{"compound": "Cs₄HBr₃", "space_group": "Cmmm", "system": "Te substitutional on Br (site 1 of 2), 5.56% Te doping", "method": "LDA", "net μ_spin per cell [Bohr magnetons]": 1, "largest on-site spin moment [Bohr magnetons]": 0.734}
{"compound": "Fe₂Zn₁₃S₆Se₉", "space_group": "P1", "system": "large pair separation", "method": "TASK", "net μ_spin per cell [Bohr magnetons]": 8, "largest on-site spin moment [Bohr magnetons]": 3.583}